Computed values

[HSE06 on r2SCAN geometries] amorphous InGaZnO4 of low density (5.24 g/cm³), O atom (neighbours Ga at 1.87 Å (which has 4 O), Zn at 1.97 Å (3 O), In at 2.17 Å (5 O), Zn at 2.34 Å (3 O); 2.69 Å from the defect) at interstitial H (charge -1; as H on metal; nearest metals Zn at 1.6 Å, Zn at 1.8 Å, Zn at 3.3 Å, Ga at 3.4 Å and Ga at 3.7 Å) (remark: such values missed their lab check; a learned potential made the glass; usually not the lowest form at this charge; the sign means little, as η is near 1): ¹⁷O NMR quadrupolar coupling parameter C_Q = 2.60 MHz, quadrupolar asymmetry parameter ηQ = 0.87